Calculations on the orthorhombic Mn3Pt5 (221) surface in Cmmm with r2SCAN yield a surface energy of 1.78 J/m2.
Calculations on Sr3SiO in Pnma with r2SCAN yield a net moment of 0.00 μB/atom.
With r2SCAN, we obtain for monoclinic TiTa5C5 in C2/m a density of 13.04 g/cm³, an energy above competing phases of 24 meV/atom, a cohesive energy of 8.23 eV/atom and a states at Fermi level of 0.30 per eV per atom.
Calculations on rhombohedral Cd4ZnSe5 in R3m with HSE06 yield a computed least direct gap of 1.54 eV and a computed band gap with spin-orbit coupling of 1.40 eV.
Calculations on orthorhombic PdS2 in Pbca with the Bethe-Salpeter equation for an X-ray absorption spectrum (on r²SCAN's bands) yield a cross-section at the first peak of the S K edge by the Bethe-Salpeter equation of 0.54 Mb.
Calculations on the rhombohedral Sc3ZrO (01-15) surface in R3m with r2SCAN yield a surface energy of 1.51 J/m2.
Calculations on tetragonal In11S16 in P-4m2 with r2SCAN yield an energy of formation of -0.74 eV/atom.
With a photodiode's simulation (drift-diffusion, with HSE06's gap and carriers and r²SCAN's spectrum), we obtain for tetragonal CdIn2GeN4 in I-42m a photodiode bandwidth of 66.25 GHz, a bandwidth-efficiency product of 60.73 GHz and a saturation current density of 17796.0 A/cm².